Simulation summary

* ZnNiSb (space group F-43m): PBEsol + Boltzmann transport (remark: the same calculation in r2SCAN missed its lab check) electron mean free path at 295 K, as ρλ over the phonon-limited resistivity 12.8 nm, current-weighted electron mean free path at 295 K 13.4 nm
* half-Heusler SnCuMg: PBEsol + Boltzmann transport (remark: the same calculation in r2SCAN missed its lab check) electron mean free path at 295 K, as ρλ over the phonon-limited resistivity 19.5 nm, current-weighted electron mean free path at 295 K 20.4 nm
* AuCu3-type YSn3 (space group Pm-3m): r2SCAN + Boltzmann transport (remark: this method missed its lab check; the phonons aren't converged; the mean free path is too short for Boltzmann transport to be reliable) electron mean free path at 295 K, as ρλ over the phonon-limited resistivity 3.24 nm, current-weighted electron mean free path at 295 K 3.54 nm
* ScNiAl$_2$ (space group Cmcm): PBEsol + Boltzmann transport (remark: the same calculation in r2SCAN missed its lab check) electron mean free path at 295 K, as ρλ over the phonon-limited resistivity (along a) 9.31 nm, electron mean free path at 295 K, as ρλ over the phonon-limited resistivity (along b) 7.19 nm, electron mean free path at 295 K, as ρλ over the phonon-limited resistivity (along c) 9.04 nm, current-weighted electron mean free path at 295 K (along a) 10.3 nm, current-weighted electron mean free path at 295 K (along b) 8.08 nm, current-weighted electron mean free path at 295 K (along c) 9.67 nm
* PtLa (space group Cmcm): r2SCAN + Boltzmann transport (remark: this method missed its lab check) electron mean free path at 295 K, as ρλ over the phonon-limited resistivity (along a) 5.89 nm, electron mean free path at 295 K, as ρλ over the phonon-limited resistivity (along b) 5.95 nm, electron mean free path at 295 K, as ρλ over the phonon-limited resistivity (along c) 6.10 nm, current-weighted electron mean free path at 295 K (along a) 6.51 nm, current-weighted electron mean free path at 295 K (along b) 6.45 nm, current-weighted electron mean free path at 295 K (along c) 6.45 nm
* L12 Ag$_3$Mg: r2SCAN + Boltzmann transport (remark: this method missed its lab check) electron mean free path at 295 K, as ρλ over the phonon-limited resistivity 28.6 nm, current-weighted electron mean free path at 295 K 29.4 nm
* rock-salt titanium(IV) carbide (space group Fm-3m): r2SCAN + Boltzmann transport (remark: this method missed its lab check) electron mean free path at 295 K, as ρλ over the phonon-limited resistivity 20.3 nm, current-weighted electron mean free path at 295 K 23.5 nm
* InAgLi$_2$ (space group F-43m): PBEsol + Boltzmann transport (remark: the same calculation in r2SCAN missed its lab check) electron mean free path at 295 K, as ρλ over the phonon-limited resistivity 12.8 nm, current-weighted electron mean free path at 295 K 13.3 nm
* L12 TaIr3 (space group Pm-3m): PBEsol + Boltzmann transport (remark: the same calculation in r2SCAN missed its lab check) electron mean free path at 295 K, as ρλ over the phonon-limited resistivity 16.4 nm, current-weighted electron mean free path at 295 K 19.8 nm
* NiAs-type nickel bismuthide: r2SCAN + Boltzmann transport (remark: this method missed its lab check) electron mean free path at 295 K, as ρλ over the phonon-limited resistivity (along a) 9.11 nm, electron mean free path at 295 K, as ρλ over the phonon-limited resistivity (along c) 8.40 nm, current-weighted electron mean free path at 295 K (along a) 10.1 nm, current-weighted electron mean free path at 295 K (along c) 10.1 nm
* Cu3Au-type InMg$_3$: RPBE + Boltzmann transport (remark: the same calculation in r2SCAN missed its lab check) electron mean free path at 295 K, as ρλ over the phonon-limited resistivity 14.6 nm, current-weighted electron mean free path at 295 K 15.2 nm
* MgCu2-type Mo$_2$Hf: RPBE + Boltzmann transport (remark: the same calculation in r2SCAN missed its lab check) electron mean free path at 295 K, as ρλ over the phonon-limited resistivity 9.61 nm, current-weighted electron mean free path at 295 K 10.6 nm